Simulation summary

We ran DFT (LDA) on monoclinic Zn3SnO4 [#8] and found that its hole mass (harmonic mean over directions) is 1.743 m_e.
We ran DFT-r2SCAN on tetragonal ordered PbHf0.5Zr0.5O3 [#107] (+1% biaxial strain in the (110) plane) (remark: doubtful) and found that its hole mass (harmonic mean over directions) is 0.600 m_e.
We ran revPBE on orthorhombic TiSiO4 [#65] and found that its hole mass (harmonic mean over directions) is 1.845 m_e.
When orthorhombic SnZrPb2O6 [#25] (-1% biaxial strain in the (001) plane) is calculated with optB88-vdW, the hole mass (harmonic mean over directions) is 0.664 m_e.
We ran DFT-PBEsol on cubic double perovskite TaPb2ScO6 and found that its hole mass (harmonic mean over directions) is 0.458 m_e.
When tetragonal Hf2Ba2O5S [#139] is calculated with DFT-PBE, the hole mass (harmonic mean over directions) is 0.506 m_e.
We ran DFT-r2SCAN on GeSi3 [Pmm2] (at 4 GPa) and found that its hole mass (harmonic mean over directions) is 0.198 m_e.
When Sc2AlN3 [C2/m] (-3% uniaxial strain along [100]) is calculated with DFT-PBEsol (remark: doubtful: the gap is so narrow that the bands may be inverted), the hole mass (harmonic mean over directions) is 0.411 m_e.
We ran PBE+D4 on trigonal ordered In0.25Al0.75N [#156] (at 2 GPa) and found that its hole mass (harmonic mean over directions) is 0.716 m_e.
When InAl5As6 [P3m1] (+2.4% shear strain between [1-100] and [11-20]) is calculated with DFT-PBEsol, the hole mass (harmonic mean over directions) is 0.239 m_e, the energy relative to the unstrained cell is 1.718 meV/atom and the shear stress is 0.965 GPa.
When AgNbO2S [Ima2] is calculated with DFT-PBEsol, the hole mass (harmonic mean over directions) is 0.749 m_e.
When orthorhombic ordered Na2AuSb0.5As0.5 [#38] (+0.75% biaxial strain in the (100) plane) is calculated with DFT-PBE, the hole mass (harmonic mean over directions) is 0.306 m_e, the energy relative to the unstrained cell is 0.382 meV/atom and the mean in-plane stress, positive in tension is 0.386 GPa.